According to AM05, BaSr2CaPt (P4/mmm) (remark: without LO-TO splitting) has a highest-frequency Γ mode without LO–TO splitting of 181 cm⁻¹.
At the DFT (PBEsol) level, Hf4Cr (I4/m) (on the lattice of Hf4W) (remark: without LO-TO splitting) shows a highest-frequency Γ mode without LO–TO splitting of 214 cm⁻¹.
According to DFT (PBEsol), monoclinic nickel trialuminide (C2/m) (-1% uniaxial strain along [100]) (remark: without LO-TO splitting) has a highest-frequency Γ mode without LO–TO splitting of 397 cm⁻¹.
At the PET-OMAD-S (machine-learned potential) level, Cd4S2SeTe (R3m) (remark: without LO-TO splitting) shows a highest-frequency Γ mode without LO–TO splitting of 287 cm⁻¹.
At the DFT (PBEsol) level, AgSc2AsSe2 (I-4m2) (remark: without LO-TO splitting) shows a highest-frequency Γ mode without LO–TO splitting of 269 cm⁻¹.
At the PET-OMAD-S (machine-learned potential) level, tetragonal In4N2PAs (I-4) (+1.5% biaxial strain in the (001) plane) (remark: without LO-TO splitting) shows a highest-frequency Γ mode without LO–TO splitting of 495 cm⁻¹.
At the hybrid DFT (HSE06) level, orthorhombic Sc2HfPt3 intermetallic (Immm) (remark: without LO-TO splitting) shows a highest-frequency Γ mode without LO–TO splitting of 224 cm⁻¹.
At the DFT (r2SCAN) level, monoclinic Hg2Al intermetallic (P21/m) (on the lattice of Ag2Al) (remark: without LO-TO splitting) shows a highest-frequency Γ mode without LO–TO splitting of 376 cm⁻¹.
At the MACE-MPA-0 (machine-learned potential) level, Ca2PF (Pmmn) (+3% biaxial strain in the (001) plane) (remark: without LO-TO splitting) shows a highest-frequency Γ mode without LO–TO splitting of 301 cm⁻¹.
At the DFT (r2SCAN) level, rhombohedral ordered Cd0.4Zn0.6S0.4Se0.6 (R3m) (remark: without LO-TO splitting) shows a highest-frequency Γ mode without LO–TO splitting of 324 cm⁻¹.
At the hybrid DFT (HSE06) level, TiNbMoPt (F-43m) (on the lattice of TiNbMoCo) (remark: without LO-TO splitting) shows a highest-frequency Γ mode without LO–TO splitting of 253 cm⁻¹.
According to DFT (PBEsol), hexagonal YCu2Al3 intermetallic (P6/mmm) (+1.5% shear strain between [0001] and [11-20]) (remark: without LO-TO splitting) has a highest-frequency Γ mode without LO–TO splitting of 472 cm⁻¹.
At the DFT (LDA) level, cubic ZrCuIn intermetallic (F-43m) (on the lattice of ZrAuIn) (remark: without LO-TO splitting) shows a highest-frequency Γ mode without LO–TO splitting of 174 cm⁻¹.
At the DFT (r2SCAN) level, tetragonal Ag6S2Se (I4/mmm) (remark: without LO-TO splitting) shows a highest-frequency Γ mode without LO–TO splitting of 224 cm⁻¹.
According to HISS, Sc4Mo2AsTe (Cmmm) (remark: without LO-TO splitting) has a highest-frequency Γ mode without LO–TO splitting of 277 cm⁻¹.
At the DFT (PBEsol) level, orthorhombic W2IrNi intermetallic (Pmmm) (remark: without LO-TO splitting) shows a highest-frequency Γ mode without LO–TO splitting of 242 cm⁻¹.
At the rVV10 level, orthorhombic VSc3O4Cl4 (Fmm2) (remark: without LO-TO splitting) shows a highest-frequency Γ mode without LO–TO splitting of 641 cm⁻¹.
At the DFT (PBEsol) level, BaMgAl3 (I-4m2) (+2% uniaxial strain along [100]) (remark: without LO-TO splitting) shows a highest-frequency Γ mode without LO–TO splitting of 320 cm⁻¹.
According to DFT (r2SCAN), tetragonal AgCs5O2Te (P4/mmm) (remark: without LO-TO splitting) has a highest-frequency Γ mode without LO–TO splitting of 508 cm⁻¹.
At the PET-OMat-S (machine-learned potential) level, tetragonal yttrium titanium germanide YTiGe (P4/nmm) (remark: without LO-TO splitting) shows a highest-frequency Γ mode without LO–TO splitting of 263 cm⁻¹.
At the DFT (r2SCAN) level, ZnNi2AuN (P4/mmm) (remark: without LO-TO splitting) shows a highest-frequency Γ mode without LO–TO splitting of 553 cm⁻¹.
At the SevenNet-l3i5 (machine-learned potential) level, cubic niobium tungsten oxide Nb3WO8 (Pm-3m) (+0.8% uniaxial strain along [111]) (remark: without LO-TO splitting) shows a highest-frequency Γ mode without LO–TO splitting of 559 cm⁻¹.
According to PET-OMat-S (machine-learned potential), trigonal NiCuBi2 intermetallic (P-3m1) (remark: without LO-TO splitting) has a highest-frequency Γ mode without LO–TO splitting of 201 cm⁻¹.
According to DFT (r2SCAN), Ta8Pd (I4/mmm) (remark: without LO-TO splitting) has a highest-frequency Γ mode without LO–TO splitting of 178 cm⁻¹.
At the PET-OMat-S (machine-learned potential) level, orthorhombic V9Ti2Re intermetallic (Cmmm) (+3% biaxial strain in the (010) plane, other dimensions held) (remark: without LO-TO splitting) shows a highest-frequency Γ mode without LO–TO splitting of 241 cm⁻¹.
At the DFT (r2SCAN) level, rhombohedral francium potassium chloride FrKCl2 (R-3m) (remark: without LO-TO splitting) shows a highest-frequency Γ mode without LO–TO splitting of 145 cm⁻¹.
At the DFT (r2SCAN) level, tetragonal BeMgGe2P4 (I-4) (remark: without LO-TO splitting) shows a highest-frequency Γ mode without LO–TO splitting of 521 cm⁻¹.
According to optB88-vdW, tetragonal ScNbMoGa intermetallic (P4mm) (remark: without LO-TO splitting) has a highest-frequency Γ mode without LO–TO splitting of 260 cm⁻¹.
According to DFT (PBEsol), rhombohedral lead scandium ruthenium oxide PbSc2RuO6 (R3) (remark: without LO-TO splitting) has a highest-frequency Γ mode without LO–TO splitting of 618 cm⁻¹.
According to MACE-MPA-0 (machine-learned potential), orthorhombic In2BaS2Se2 (Cccm) (remark: without LO-TO splitting) has a highest-frequency Γ mode without LO–TO splitting of 319 cm⁻¹.
According to MACE-MPA-0 (machine-learned potential), orthorhombic W2Cr3Mo intermetallic (Amm2) (remark: without LO-TO splitting) has a highest-frequency Γ mode without LO–TO splitting of 285 cm⁻¹.
At the DFT (r2SCAN) level, tetragonal CoNiCd2 intermetallic (P4/mmm) (remark: without LO-TO splitting) shows a highest-frequency Γ mode without LO–TO splitting of 228 cm⁻¹.